Calculated properties

ordered Zr0.5Ti0.5S2 in P-3m1, ε_biax = -2.4% in the (0001) plane
functional: LDA
remark: without LO-TO splitting
highest Γ-point phonon frequency: 395 cm-1

Ag5NBr2 in R-3m
functional: PET-OMat-S (machine-learned potential)
remark: without LO-TO splitting
highest Γ-point phonon frequency: 356 cm-1

KSrCO3F in P-6m2
functional: r²SCAN
remark: without LO-TO splitting
highest Γ-point phonon frequency: 1441 cm-1

InAg7Se4 in C2/m
functional: LDA
remark: without LO-TO splitting
highest Γ-point phonon frequency: 248 cm-1

MoPb2 in P6222
functional: r²SCAN
remark: without LO-TO splitting
highest Γ-point phonon frequency: 153 cm-1

ordered AlP0.5As0.5 in R3m, ε_biax = -3.6% in the (11-20) plane
functional: PBEsol
remark: without LO-TO splitting
highest Γ-point phonon frequency: 447 cm-1

LaIr3Si2 in P6/mmm
functional: PET-MAD-S 1.6 (machine-learned potential)
remark: without LO-TO splitting
highest Γ-point phonon frequency: 388 cm-1

omega-phase Ti
functional: LDA
remark: without LO-TO splitting
highest Γ-point phonon frequency: 223 cm-1